DFT-r2SCAN predicts that the BaTiH$_4$ (11-20) surface (R-3m) (5.2 Å slab) has a surface energy of 0.06 J m⁻².
PBEsol+DMFT gives FePt$_3$ (P4/mmm) a largest local d moment surviving at long times in the paramagnet of 2.915 Bohr magnetons and an instantaneous d-shell moment (maximum over sites) of 3.054 Bohr magnetons.
SOGGA predicts that Cr substituting for V (site 3 of 3) in Ba2V3O9 (P21) (1 in 6) has a net spin magnetisation per cell of 3.001 Bohr magnetons and a largest atomic spin magnetic moment of 2.571 Bohr magnetons.
DFT-HSE06 predicts that the (100) surface of Pd2PtGe2 (Cmc21) (5.7 Å film) has a work function of 4.79 eV.
HSEsol predicts that the Ag$_4$Al$_5$ (100) surface (P-1) (8.1 Å slab) has a calculated band gap E$_g$ of 0.00 eV.
DFT-HSE06 predicts that the Ru$_3$GaAl$_2$ (010) surface (Cmmm) (12.6 Å slab) has an average DOS within approximately ±0.2 eV of the Fermi level of 0.646 states/eV per atom.
r2SCAN+D3(BJ)-ATM gives neutral interstitial carbon in V$_3$C (Pmmn) (supercell of 32 atoms, under carbon-rich conditions) (remark: doubtful: it includes the strain energy of another functional's geometry) an E$_{form}$ of -0.49 eV.
HISS predicts that the Cu3Au-type PtNi$_3$ (311) surface (4.3 Å slab) (remark: doubtful: it includes the strain energy of another functional's geometry) has a surface energy of 1.62 J m⁻².
DFT-HSE06 predicts that a neutral Al-on-Hf antisite in HfCu2Al (P63/mmc) (32-atom cell, from the pure elements) (remark: doubtful: it includes the strain energy of another functional's geometry) has an E$_{form}$ of 1.26 eV.
DFT-r2SCAN gives molybdenum at the titanium position in TiTa$_2$NiSi$_4$ (Pmm2) (1/4 substitution) an average DOS within approximately ±0.4 eV of the Fermi level of 0.516 states/eV per atom.
PET-OMat-S (machine-learned potential) gives CaNi$_3$PdGa$_6$ (Amm2) a transverse sound velocity v$_t$ of the polycrystalline aggregate of 2.145 km/s and a Debye temperature from elastic constants of 286.8 K.
DFT-HSE06 predicts that AgZn$_2$Ga (R3m) has a C33 of 144.7 GPa, a C44 of 19.94 GPa and a ν (Hill average) of 0.382.
HISS gives the (10-10) surface of MgLaPd2 (R-3m) (7.8 Å film) an average DOS within approximately ±0.2 eV of the Fermi level of 0.365 states/eV per atom.
DFT-PBEsol predicts that manganese at the chromium position (site 1 of 2) in CaCrF$_5$ (C2/m) (1/4 substitution) (remark: doubtful: two programs disagree under PBEsol) has a calculated ε(lowest unoccupied) − ε(highest occupied) of 0.479 eV.
r2SCAN+rVV10 predicts that nickel at the indium position (site 1 of 3) in In$_7$Te$_{10}$ (R32) (1/14 substitution) (remark: doubtful: the moment doesn't fit the electron count, so bands are partly filled on this k-mesh) has a net spin magnetisation per cell of 1.5 Bohr magnetons and a largest atomic spin magnetic moment of 0.882 Bohr magnetons.
mBEEF predicts that As substituting for Si in SiN2 (Pa-3) (1 in 8) has a substitution energy of 5.89 eV.
DFT-PBEsol gives Bi substituting for As in zinc-blende AlAs (F-43m) (1 in 27) a calculated largest gap near E$_F$ of 1.190 eV and a calculated ε(lowest unoccupied) − ε(highest occupied) of 1.190 eV. In experiments on undoped AlAs (F-43m), the band gap is 2.23 eV.
PET-OMat-S (machine-learned potential) gives a neutral zinc monovacancy in HgZnSTe (I2$_1$2$_1$2$_1$) (32-atom supercell, referenced to the pure elements) an E$_{form}$ of 2.02 eV.
MACE-MPA-0 (machine-learned potential) predicts that FePt$_2$Mn (Cmmm) has a bulk modulus of 200 GPa.
DFT-r2SCAN predicts that elpasolite-type K$_2$LiFeF$_6$ has a largest atomic spin magnetic moment of 4.162 Bohr magnetons.
TM gives scandium at the hafnium position in HfMoFe$_4$ (F-43m) (1/4 substitution) (remark: doubtful) a net spin magnetisation per cell of 28.73 Bohr magnetons.
MS-PBEl predicts that a neutral titanium monovacancy (site 2 of 2) in ZrTi$_2$VN$_4$ (F222) (32-atom host supercell) has an average DOS within approximately ±0.4 eV of the Fermi level of 0.309 states/eV per atom, a spin polarization around the Fermi energy of 6.49 %, a net spin magnetisation per cell of 0.917 Bohr magnetons and a largest atomic spin magnetic moment of 1.897 Bohr magnetons.
PET-OMat-S (machine-learned potential) predicts that CaPdAs$_2$ (Cmcm) has a lowest zone-centre optic mode frequency (negative when imaginary) of 50.80 1/cm.
DFT-r2SCAN gives indium at the tin position in Ti$_2$NbSn (Fm-3m) (1/8 substitution) a substitution energy of 0.54 eV.